DFT results

In$_3$SbSeTe$_5$ [Cm] was studied in SCAN (remark: doubtful: it includes the strain energy of another functional's geometry), where its E$_f$ equals -0.26 eV atom⁻¹.
Within PBE+D3(BJ), Pt$_2$Se$_6$Zr [P$\bar{3}$m1] is found to have an E$_f$ of -0.70 eV atom⁻¹.